[HSE06 on r²SCAN geometries] amorphous Ga-Zn-O with Ga:Zn = 1:5, O atom (bonded to 4 Zn; 2.74 Å from the defect) at an O vacancy holding one H (charge -1; as H on metal; the missing O was bonded to 4 Zn; nearest metals Zn at 1.6 Å, Zn at 1.8 Å, Zn at 1.8 Å, Zn at 2.5 Å and Zn at 3.4 Å) (remark: such values missed their lab check; a learned potential made the glass; metals trap two of the electrons, and in HSE06 such forms are almost never as stable as charge +1): quadrupole coupling C_Q of ¹⁷O = -2.87 MHz
[r²SCAN ΔSCF] zincblende gallium arsenide, S-Be pair (S_As–Be_Ga), charge 0, atom: Be with 1 S at 2.29 Å and 3 As at 2.30 Å, part of the defect (remark: such values missed their lab check, which had only other elements; one k-point can split like atoms by about 0.3 eV): core-level Be 1s binding-energy shift (relative to Be on Ga's site at charge -1) = 0.84 eV
[HSE06] α-gallium nitride, Mn-As pair (Mn_Ga–As_N), charge +1, spin 3/2, about Cs symmetry, nucleus: Ga with 4 N at 1.94 to 1.98 Å, 3.29 Å from the atom with the most spin, mean of 2 alike (remark: the isotropic part lacks core polarization): principal ⁶⁹Ga hyperfine value (smallest in size) = 27.6 MHz, principal ⁶⁹Ga hyperfine value (middle in size) = 27.9 MHz, principal ⁶⁹Ga hyperfine value (largest in size) = 32.7 MHz
[r2SCAN] amorphous Ga-Zn-O with Ga:Zn = 1:2, Ga atom (bonded to 4 O; 3.64 Å from the defect) at interstitial H (charge -1; as H on metal; nearest metals Zn at 1.6 Å, Zn at 2.0 Å, Zn at 2.7 Å, Zn at 2.9 Å and Zn at 3.0 Å) (remark: such values missed their lab check; a learned potential made the glass; usually not the lowest form at this charge; includes a lasting rearrangement of the glass): quadrupole coupling C_Q of ⁷¹Ga = 13.2 MHz, field-gradient asymmetry η = 0.31
[ωB97M-V/SMD//B3LYP-D4] intermediate in the aqueous oxidation of the Si-Si bond of SiH(NH2)2-SiH3 (a cluster model of silicon-rich nitride) by H2O2, 3 further explicit waters, etchant at 1 mol/L, multistep oxidation; at this point: adduct: Si-Si Wiberg bond order (bond to the leaving group) = 0.92, intrinsic atomic orbital charge on the central Si = 1.10 e, intrinsic atomic orbital charge on the leaving Si = 0.31 e, Si-O Wiberg bond order (new bond) = 0.51
[HSE06-D3//r²SCAN+rVV10] ZnEt2 adsorbed on Ge(110), with one H on each top Ge atom, non-dissociative adsorption, θ = 0.74 nm⁻² (remark: not checked against measurements): adsorption energy (negative if bound) = -0.55 eV
[RPBE//rev-vdW-DF2] SiH4 adsorbed on the CO-precovered Si-terminated Mo3Si(110) surface (3.0 CO/nm²), A = 1.35 nm² (remark: the same calculation in rev-vdW-DF2 missed its lab check on clean surfaces): adsorption energy (negative if bound) = -0.82 eV, change in adsorption energy from the clean surface (positive if weaker) = 0.02 eV
[ωB97M-V/C-PCM//B3LYP-D4 with no outer waters and a literature proton hydration energy] the aqueous half-reaction [Ru(HO2)3(H2O)3]⁺ + e⁻ ⇌ [Ru(HO2)3(H2O)3], ligand, in any protonation state: peroxide (remark: the same calculation in ωB97M-V/SMD missed its lab check; a structure keeps a stray imaginary mode): standard reduction potential vs SHE = 0.88 V
[r2SCAN] wurtzite AlN (P63mc), Si on Al's site next to a vacancy of Al, net spin 3 μB at charge +1 and 2 μB at charge 0 (remark: the spin is unsure; such values missed their lab check): emission width at 0 K (electron capture at charge +1) = 0.44 eV
[RPBE] copper (Cu) (Fm-3m), ordered alloy with Ru substituting for 1 of 16 Cu atoms, Cu15Ru, no net charge, symmetry Im-3m, stretched along [110], other stresses zero (remark: not checked against measurements; earlier instabilities weren't tested): ideal tensile strength (first peak of the true stress) = 4.45 GPa, engineering tensile strain at the peak stress = 7.5 %
[r²SCAN+rVV10] one Ti atom on free-standing pristine monolayer 1H-MoS2, at 4% biaxial tension (remark: not checked against measurements; may not be converged; assumes that the spin changes freely): barrier to pass through the sheet from its deepest site = 1.02 eV
[HSE06 on r²SCAN geometries] amorphous In-Ga-Zn oxide (In:Ga:Zn = 1:3:6), Ga atom (bonded to 4 O at 1.82 to 1.86 Å) (the higher in coupling of 2 such), defect-free, quenched sample 7 (remark: such values missed their lab check; a learned potential made the glass): quadrupole coupling C_Q of ⁷¹Ga = 12.5 MHz